Computed values

K4BiNp3S8 (R-3m) by r2SCAN+rVV10 -> electron band mass 0.71 m₀